According to ωB97M-V//ωB97X-D3(BJ), the gas-phase dissociation THF → C4H7O (SMILES [CH]1CCCO1) + H (parent molecule: tetrahydrofuran) (remark: not checked against measurements) has a bond dissociation energy at 0 K of 3.91 eV. At the rev-vdW-DF2//r²SCAN+rVV10 level, tetrakis(dimethylamido)hafnium adsorbed on a full inhibitor layer of benzaldehyde (bound by benzaldehyde → C7H5O* + ½ H2; 2.0 per nm²), less one molecule per cell, on clean W(110) (surface cell area 1.48 nm²) (remark: not checked against measurements) shows a molecular ΔE_ads (negative for binding) of -1.92 eV.